Ca₃F₂Sn (No. 63) (under 1 GPa) was studied in HSE06, where its lattice constant a equals 8.961 Å, its lattice constant b equals 11.55 Å, its lattice constant c equals 5.256 Å, its density equals 3.380 g/cm³, its mean distance to the nearest neighbour equals 2.453 Å and its shortest distance from Sn to its first shell of neighbours equals 3.317 Å.

Within PBEsol+DMFT, Fe₄HfTi (No. 164) is found to have a largest lasting moment of a d shell in the paramagnet of 0.884 μB, a largest instantaneous moment of a d shell of 2.012 μB and a mass enhancement of the quasiparticles of 2.031.